HSE06//r²SCAN+rVV10 gives the reaction HF(g) → HF(surface, split or whole) on rearranged form of fluorinated β-Ga2O3(010), with terminal F and bridging F, after adsorbing 1.5 HF per nm² (1.37 nm² cell) (remark: not checked against measurements; a rebuilt layer, which a real surface needn't reach) an integral reaction energy at this coverage, averaged from zero coverage of -0.71 eV and an average ΔE of reaction over the coverage range from 0.7 per nm² to the present coverage of -0.75 eV.
rev-vdW-DF2//r²SCAN+rVV10 predicts that the reaction OH(surface) + HCl(g) → Cl(surface) + H2O(g) on hydroxylated monoclinic ZrO2(-111), with 4.5 bridging OH per nm², after replacing 0.8 OH per nm² by Cl (1.33 nm² cell) (remark: not checked against measurements) has an integral reaction energy at this coverage, averaged from zero coverage of -0.58 eV.
rev-vdW-DF2//r²SCAN+rVV10 predicts that the reaction 1/2 H2(g) → H(surface) on H adsorbed on clean Si(100)-p(2×2) with tilted dimers, 13.5 atoms/nm² (1.18 nm^2 surface supercell) (remark: r2SCAN+rVV10 missed its lab check on metals; a rebuilt layer, which a real surface needn't reach) has an integral reaction energy at this coverage, averaged from zero coverage of -0.48 eV and an average ΔE of reaction over the coverage range from 10.2 per nm² to the present coverage of 0.07 eV.
rev-vdW-DF2//r²SCAN+rVV10 predicts that the reaction OH(surface) + 1/2 Cl2(g) → Cl(surface) + 1/2 O2(g) + 1/2 H2(g) on rearranged form of amorphous Al2O3 with OH, after replacing 5.4 OH per nm² by Cl (1.11 nm² cell) (remark: not checked against measurements; a rebuilt layer, which a real surface needn't reach; one patch of a glass that a learned potential made) has an integral reaction energy at this coverage, averaged from zero coverage of 1.62 eV.
r²SCAN+rVV10 predicts that the reaction HCl(g) → HCl(surface, split or whole) on surface-hydroxylated bixbyite In₂O₃(111) (3.4 × 10¹⁴ bridging OH/cm²) after HCl uptake of 1.1 × 10¹⁴ cm⁻² (1.78 nm^2 surface supercell) (remark: not checked against measurements; a rebuilt layer, which a real surface needn't reach) has an integral reaction energy at this coverage, averaged from zero coverage of -2.16 eV and an average ΔE of reaction over the coverage range from 0.6 per nm² to the present coverage of -2.15 eV.
RPBE//r²SCAN+rVV10 gives the reaction O(surface) + 2 HF(g) → 2 F(surface) + H2O(g) on initially clean anatase TiO₂(101) after substitution of 0.9 O atoms per nm², each by 2 F (1.16 nm^2 surface supercell) (remark: not checked against measurements) an integral reaction energy at this coverage, averaged from zero coverage of -1.04 eV.
RPBE//r²SCAN+rVV10 gives the reaction HCl(g) → Cl(surface) + 1/2 H2(g) on rearranged form of bare C54-TiSi2(001), after adsorbing 11.5 Cl per nm² (1.57 nm^2 surface supercell) (remark: not checked against measurements; a rebuilt layer, which a real surface needn't reach) an integral reaction energy at this coverage, averaged from zero coverage of -0.81 eV.
RPBE//r²SCAN+rVV10 gives the reaction OH(surface) + 1/2 F2(g) → F(surface) + 1/2 O2(g) + 1/2 H2(g) on a-HfO₂ (initially 6.7 OH/nm²) with 5.0 OH/nm² replaced by F (1.20 nm^2 surface supercell) (remark: not checked against measurements; a rebuilt layer, which a real surface needn't reach; one patch of a glass that a learned potential made) an integral reaction energy at this coverage, averaged from zero coverage of -0.88 eV.
rev-vdW-DF2//r²SCAN+rVV10 predicts that the reaction HF(g) → HF(surface, split or whole) on originally adsorbate-free Ge(100) with buckled dimer rows in p(2×2) order, with 4.7 HF nm⁻² added by adsorption (1.28 nm^2 surface supercell) (remark: r2SCAN+rVV10 missed its lab check on metals; a rebuilt layer, which a real surface needn't reach) has an integral reaction energy at this coverage, averaged from zero coverage of -1.06 eV and an average ΔE of reaction over the coverage range from 3.1 per nm² to the present coverage of -0.64 eV.
r²SCAN+rVV10 gives the reaction I(g) → I(surface) on clean Al(110) surface after uptake of 1.1 I atoms/nm² (0.90 nm^2 surface supercell) (remark: this method missed its lab check) an integral reaction energy at this coverage, averaged from zero coverage of -2.79 eV.
rev-vdW-DF2//r²SCAN+rVV10 predicts that the reaction O(surface) + 2 HF(g) → 2 F(surface) + H2O(g) on initially clean amorphous InGaZnO₄ with 7.7 O atoms per nm² each replaced by 2 F (1.16 nm^2 surface supercell) (remark: not checked against measurements; a rebuilt layer, which a real surface needn't reach; one patch of a glass that a learned potential made) has an integral reaction energy at this coverage, averaged from zero coverage of -1.46 eV and an average ΔE of reaction over the coverage range from 6.0 per nm² to the present coverage of -1.21 eV.
RPBE//r²SCAN+rVV10 gives the reaction NH3(g) → N(surface) + 3/2 H2(g) on RuAl(110) slab, initially bare, with N surface coverage of 8.0 atoms per square nanometre (1.00 nm^2 surface supercell) (remark: r2SCAN+rVV10 missed its lab check; r2SCAN+rVV10's magnetism here may be an artefact; this coverage is unstable against its neighbours, or a lower structure was missed) an integral reaction energy at this coverage, averaged from zero coverage of 0.91 eV.
HSE06//r²SCAN+rVV10 gives the reaction 1/2 O2(g) → O(surface) on hydrogen-terminated (100) surface of Si₀.₅Ge₀.₅ in the 2×1 reconstruction, each dimer atom singly capped, following adsorption of 3.3 oxygen atoms per square nanometer (1.23 nm^2 surface supercell) (remark: r2SCAN+rVV10 missed its lab check on metals; a rebuilt layer, which a real surface needn't reach; one random arrangement of the alloy) an integral reaction energy at this coverage, averaged from zero coverage of -3.64 eV and an average ΔE of reaction over the coverage range from 1.6 per nm² to the present coverage of -3.80 eV.
r²SCAN+rVV10 gives the reaction S(surface) + H2O(g) → O(surface) + H2S(g) on monolayer MoS₂ with O_S substitutions at a density of 8.6 nm⁻² (1.40 nm^2 surface supercell) (remark: not checked against measurements) an integral reaction energy at this coverage, averaged from zero coverage of 1.34 eV and an average ΔE of reaction over the coverage range from 5.7 per nm² to the present coverage of 1.52 eV.
HSE06//r²SCAN+rVV10 gives the reaction N(surface) + 3 HF(g) → 3 F(surface) + NH3(g) on initially bare AlN(101̄0), after replacing 1.1 N per nm² by 3 F each (0.93 nm^2 surface supercell) (remark: not checked against measurements) an integral reaction energy at this coverage, averaged from zero coverage of -6.65 eV.
HSE06//r²SCAN+rVV10 gives the reaction HCl(g) → Cl(surface) + 1/2 H2(g) on initially bare β-Si₃N₄(101̄0) surface at an adsorbed Cl coverage of 4.5 nm⁻² (1.32 nm^2 surface supercell) (remark: not checked against measurements; a rebuilt layer, which a real surface needn't reach) an integral reaction energy at this coverage, averaged from zero coverage of -1.53 eV.
r²SCAN+rVV10 predicts that the reaction F(g) → F(surface) on clean Mo(100) surface after uptake of 2.5 F atoms/nm² (0.79 nm^2 surface supercell) (remark: this method missed its lab check; a rebuilt layer, which a real surface needn't reach; r2SCAN+rVV10's magnetism here may be an artefact) has an integral reaction energy at this coverage, averaged from zero coverage of -5.43 eV.
rev-vdW-DF2//r²SCAN+rVV10 predicts that the reaction 1/2 Br2(g) → Br(surface) on NiAl(110) slab, initially bare, with Br surface coverage of 4.3 atoms per square nanometre (0.92 nm^2 surface supercell) (remark: r2SCAN+rVV10 missed its lab check) has an integral reaction energy at this coverage, averaged from zero coverage of -1.70 eV and an average ΔE of reaction over the coverage range from 1.1 per nm² to the present coverage of -1.71 eV.
r²SCAN+rVV10 gives the reaction HBr(g) → Br(surface) + 1/2 H2(g) on clean Au(100) surface after uptake of 11.9 Br atoms/nm² (1.34 nm^2 surface supercell) (remark: this method missed its lab check; a rebuilt layer, which a real surface needn't reach) an integral reaction energy at this coverage, averaged from zero coverage of -0.39 eV.
r²SCAN+rVV10 gives the reaction H(g) → H(surface) on clean Ni(111) surface after uptake of 9.6 H atoms/nm² (0.62 nm^2 surface supercell) (remark: this method missed its lab check; its electronic state is in doubt) an integral reaction energy at this coverage, averaged from zero coverage of -2.92 eV.
r²SCAN+rVV10 predicts that the reaction 1/2 O2(g) → O(surface) on O-covered diamond(100) at 7.9 O atoms/nm², starting from the clean (2×1) symmetric-dimer surface (1.01 nm^2 surface supercell) (remark: this method missed its lab check on metals; a rebuilt layer, which a real surface needn't reach; r2SCAN+rVV10's magnetism here may be an artefact) has an integral reaction energy at this coverage, averaged from zero coverage of -2.87 eV and an average ΔE of reaction over the coverage range from 4.0 per nm² to the present coverage of -2.83 eV.
HSE06//r²SCAN+rVV10 predicts that the reaction HF(g) → HF(surface, split or whole) on HF-adsorbed fluorinated wurtzite ZnO(0001) (5.5 HF/nm² on a surface with 5.6 bridging F/nm²) (1.08 nm^2 surface supercell) (remark: not checked against measurements; a rebuilt layer, which a real surface needn't reach; the polar slab has an unscreened field) has an integral reaction energy at this coverage, averaged from zero coverage of -1.36 eV and an average ΔE of reaction over the coverage range from 3.7 per nm² to the present coverage of -1.46 eV.
rev-vdW-DF2//r²SCAN+rVV10 gives the reaction 1/2 Cl2(g) → Cl(surface) on initially bare Pt(111), after adsorbing 1.2 Cl per nm² (0.80 nm² cell) (remark: r2SCAN+rVV10 missed its lab check; r2SCAN+rVV10's magnetism here may be an artefact) an integral reaction energy at this coverage, averaged from zero coverage of -1.45 eV.
rev-vdW-DF2//r²SCAN+rVV10 gives the reaction O(g) → O(surface) on TiN(100) slab, initially bare, with O surface coverage of 11.2 atoms per square nanometre (0.71 nm^2 surface supercell) (remark: not checked against measurements; a rebuilt layer, which a real surface needn't reach; the slab may be too thin) an integral reaction energy at this coverage, averaged from zero coverage of -6.11 eV.
rev-vdW-DF2//r²SCAN+rVV10 gives the reaction H2S(g) → S(surface) + H2(g) on clean Ru(0001) surface after uptake of 4.0 S atoms/nm² (0.76 nm^2 surface supercell) (remark: r2SCAN+rVV10 missed its lab check) an integral reaction energy at this coverage, averaged from zero coverage of -2.69 eV.
r²SCAN+rVV10 gives the reaction 1/2 Cl2(g) → Cl(surface) on clean Ag(111) surface after uptake of 1.2 Cl atoms/nm² (0.86 nm^2 surface supercell) (remark: this method missed its lab check) an integral reaction energy at this coverage, averaged from zero coverage of -2.04 eV.
RPA@PBEsol//r²SCAN+rVV10 predicts that the reaction HCl(g) → HCl(surface, split or whole) on restructured a-SiO₂ with OH groups after adsorption of 0.7 HCl molecules per nm² (1.45 nm^2 surface supercell) (remark: not checked against measurements; one patch of a glass that a learned potential made) has an integral reaction energy at this coverage, averaged from zero coverage of -0.34 eV.
r²SCAN+rVV10 gives the reaction F(g) → F(surface) on clean Ir(111) surface after uptake of 1.3 F atoms/nm² (0.76 nm^2 surface supercell) (remark: this method missed its lab check) an integral reaction energy at this coverage, averaged from zero coverage of -3.51 eV.
r²SCAN+rVV10 predicts that the reaction HBr(g) → HBr(surface, split or whole) on clean (100) surface of MgO following HBr adsorption to a coverage of 0.7 molecules/nm² (1.41 nm^2 surface supercell) (remark: not checked against measurements) has an integral reaction energy at this coverage, averaged from zero coverage of -1.50 eV.
rev-vdW-DF2//r²SCAN+rVV10 predicts that the reaction HCl(g) → HCl(surface, split or whole) on initially bare bixbyite Y2O3(111), after adsorbing 0.5 HCl per nm² (1.94 nm² cell) (remark: not checked against measurements) has an integral reaction energy at this coverage, averaged from zero coverage of -3.20 eV.